Formula & Case & Method & Remark & Barrier to hop into a neighbouring W vacancy [eV] \\
\hline
substitutional Bi on the W site in amorphous W$_{36}$Si$_{14}$N$_{50}$ & mean over sites & RPBE on r2SCAN geometries & not checked against measurements; a learned potential made the glass; some hops don't start from their lowest state; sites were chosen for an easy hop of the host's atom & 0.85 \\
Sb on W's site in amorphous W64B20N16 & mean over sites & PBEsol on r2SCAN geometries & not checked against measurements; a learned potential made the glass; other atoms move most in some hops; some hops don't start from their lowest state; only 2 sites gave a value; sites were chosen for an easy hop of the host's atom & 0.07 \\